{"compound": "gaseous MoCpCl3", "method": "ωB97M-V//ωB97X-D3(BJ)", "remark": "the singlet is spin-contaminated, so the true gap may be twice this", "singlet–triplet energy difference (singlet minus triplet) [kJ mol⁻¹]": 32.3}
{"compound": "gaseous CuO(hfac)", "system": "hfac: hexafluoroacetylacetonate", "method": "ωB97M-V//ωB97X-D3(BJ)", "remark": "the singlet is spin-contaminated, so the true gap may be twice this", "singlet–triplet energy difference (singlet minus triplet) [kJ mol⁻¹]": 25.9}